crystal & case & method & remark & minimum segregation energy over all sites, relative to the most stable bulk Cu site (negative if bound) [eV] \\
\hline
Ni-doped Σ3 (112)[1$\bar{1}$0] symmetric tilt grain boundary of fcc Cu & solute concentration per unit boundary area: 1.6 nm⁻² & GGA-PBEsol & the same calculation in r2SCAN missed its lab check; the solute's site lies off the boundary plane & -0.01 \\